compound & symmetry & case & theory & solution energy of Be on the N site [eV] & enthalpy of solution of Be substituting for N at the solubility limit [eV] & change in supercell volume on replacing one nitrogen atom with beryllium [Å^3] \\
\hline
TiHfN$_2$ & #123 & single beryllium impurity atom & r²SCAN & 1.58 & 1.74 & 5.4 \\